* Sr3BaSeTe3 (#38): r²SCAN ΔE_f -2.12 eV atom⁻¹
* Hg2CdTe3 (#119): r2SCAN+D4+SOC (remark: doubtful: it includes the strain energy of another functional's geometry) ΔE_f -0.31 eV atom⁻¹